First-principles data

Ca2SiF8 [No. 12], 600 K
functional: DFT-r2SCAN
phonon frequency below which 50% of the heat is carried: 79 cm^-1
phonon frequency below which 90% of the heat is carried: 285 cm^-1

silver platinum selenide AgPt2Se3 [No. 164], 600 K
functional: DFT-r2SCAN
phonon frequency below which 50% of the heat is carried: 34 cm^-1
phonon frequency below which 90% of the heat is carried: 137 cm^-1

rock-salt PbPo, 300 K
functional: r2SCAN+rVV10
phonon frequency below which 50% of the heat is carried: 33 cm^-1
phonon frequency below which 90% of the heat is carried: 68 cm^-1

CaMgSi [Pnma], at 600 K
functional: DFT-r2SCAN
phonon frequency below which 50% of the heat is carried: 89 cm^-1
phonon frequency below which 90% of the heat is carried: 202 cm^-1

orthorhombic perovskite HoGaO3, 600 K
functional: DFT-r2SCAN
phonon frequency below which 50% of the heat is carried: 66 cm^-1
phonon frequency below which 90% of the heat is carried: 272 cm^-1

barium gallium niobium oxide Ba2GaNbO6 [No. 225], 300 K
functional: DFT-r2SCAN
phonon frequency below which 50% of the heat is carried: 79 cm^-1
phonon frequency below which 90% of the heat is carried: 278 cm^-1

ordered Ba0.5Ca0.5F [No. 166], 300 K
functional: DFT-r2SCAN
phonon frequency below which 50% of the heat is carried: 39 cm^-1
phonon frequency below which 90% of the heat is carried: 91 cm^-1

CrGeVO6 [No. 102], 600 K
functional: r2SCAN+U
phonon frequency below which 50% of the heat is carried: 113 cm^-1
phonon frequency below which 90% of the heat is carried: 328 cm^-1

copper cadmium indium sulfide CuCd2InS4 [No. 121], 300 K
functional: DFT-r2SCAN
phonon frequency below which 50% of the heat is carried: 33 cm^-1
phonon frequency below which 90% of the heat is carried: 67 cm^-1

CdAl4O7 [C2/c], at 300 K
functional: DFT-r2SCAN
phonon frequency below which 50% of the heat is carried: 65 cm^-1
phonon frequency below which 90% of the heat is carried: 304 cm^-1

Sr2ZnPN [No. 11], 600 K
functional: DFT-r2SCAN
phonon frequency below which 50% of the heat is carried: 55 cm^-1
phonon frequency below which 90% of the heat is carried: 139 cm^-1

CrRhGeO6 [No. 102], 600 K
functional: r2SCAN+U
phonon frequency below which 50% of the heat is carried: 104 cm^-1
phonon frequency below which 90% of the heat is carried: 222 cm^-1

rutile MgF2 [No. 136], 600 K
functional: DFT-r2SCAN
phonon frequency below which 50% of the heat is carried: 163 cm^-1
phonon frequency below which 90% of the heat is carried: 341 cm^-1

ordered Ba0.8Sr0.2S [No. 71], 300 K
functional: r2SCAN+rVV10
phonon frequency below which 50% of the heat is carried: 36 cm^-1
phonon frequency below which 90% of the heat is carried: 92 cm^-1

Cs2AlP3O10 [No. 14], 300 K
functional: DFT-r2SCAN
phonon frequency below which 50% of the heat is carried: 33 cm^-1
phonon frequency below which 90% of the heat is carried: 297 cm^-1

monoclinic Gd2Mo3O12, 300 K
functional: DFT-r2SCAN
phonon frequency below which 50% of the heat is carried: 62 cm^-1
phonon frequency below which 90% of the heat is carried: 444 cm^-1

iron scandium tin oxide FeSc2SnO6 [No. 1], 300 K
functional: r2SCAN+U
phonon frequency below which 50% of the heat is carried: 69 cm^-1
phonon frequency below which 90% of the heat is carried: 174 cm^-1

TeSe2 [No. 5], 300 K
functional: r2SCAN+rVV10
phonon frequency below which 50% of the heat is carried: 36 cm^-1
phonon frequency below which 90% of the heat is carried: 66 cm^-1

TlBaAsS4 [P21/m], at 300 K
functional: r2SCAN+rVV10
phonon frequency below which 50% of the heat is carried: 21 cm^-1
phonon frequency below which 90% of the heat is carried: 206 cm^-1

Ho2Te4O11 [No. 15], 600 K
functional: DFT-r2SCAN
phonon frequency below which 50% of the heat is carried: 41 cm^-1
phonon frequency below which 90% of the heat is carried: 172 cm^-1

Cu3VTeS3 [No. 160], 600 K
functional: DFT-r2SCAN
phonon frequency below which 50% of the heat is carried: 42 cm^-1
phonon frequency below which 90% of the heat is carried: 66 cm^-1

barium nickel niobium oxide Ba3NiNb2O9 [No. 164], 300 K
functional: r2SCAN+U
phonon frequency below which 50% of the heat is carried: 62 cm^-1
phonon frequency below which 90% of the heat is carried: 249 cm^-1

Sr6P3N [R-3], at 600 K
functional: r2SCAN+rVV10
phonon frequency below which 50% of the heat is carried: 33 cm^-1
phonon frequency below which 90% of the heat is carried: 84 cm^-1

W3MoSe6S2 [No. 156], 600 K
functional: r2SCAN+rVV10
phonon frequency below which 50% of the heat is carried: 80 cm^-1
phonon frequency below which 90% of the heat is carried: 127 cm^-1